First-principles data

clean Mo(110) vs. amorphous SiO$_{2}$ with 4.1 OH/nm², initial uptake of (diisopropylamino)silane after the inhibitor aniline (100 Pa; a full layer wherever it stays), precursor partial pressure 10 Pa | transition-state theory on r²SCAN+rVV10 (no better than guessing on published processes) (remark: this method missed its lab check on sticking probabilities; first steps on ideal surfaces, not a film's selectivity; one patch of a glass that a learned potential made; the limits are for a further step that takes 1 s or no time; the reference surface relaxed to a lower form; the slab has a lower form; this approach missed its lab check on selectivity; uptake on Mo(110) is rough) | lower limit of log10 of the uptake-rate ratio Mo(110)/SiO$_{2}$ at 150 °C: -20.9 | lower limit of log10 of the uptake-rate ratio Mo(110)/SiO$_{2}$ at 250 °C: -17.7 | lower limit of log10 of the uptake-rate ratio Mo(110)/SiO$_{2}$ at 350 °C: -14.8 | upper estimate of log10 of the uptake rate on Mo(110) relative to SiO$_{2}$ at 150 °C: -16.7 | upper estimate of log10 of the uptake rate on Mo(110) relative to SiO$_{2}$ at 250 °C: -14.2 | upper estimate of log10 of the uptake rate on Mo(110) relative to SiO$_{2}$ at 350 °C: -11.9